When Br$_{2}$GaNa (space group P4/mmm) is calculated with r²SCAN+rVV10 shifted to the HSE06 gap, the refractive index at long wavelengths is 2.23, the electronic permittivity is 4.99, the refractive index at 589 nm is 2.50, the birefringence at long wavelengths is 0.006, the birefringence at 589 nm is 0.004 and the onset of direct absorption at 1 per μm is 1.90 eV.